Within r²SCAN, the 6H-BaFeO3(20-21) surface (P63/mmc, #194) is found to have a surface formation energy of 1.1 J/m2.
the HoZnIn(10-13) surface (P63/mmc, #194) was studied in r²SCAN, where its surface formation energy equals 1.1 J/m2.
the SrZnIn3(100) surface (I4mm, #107) was studied in r²SCAN, where its surface formation energy equals 0.7 J/m2.
Within r²SCAN, the (212) surface of Ni5SiB (P4/nbm) (no spin) is found to have a surface formation energy of 2.5 J/m2.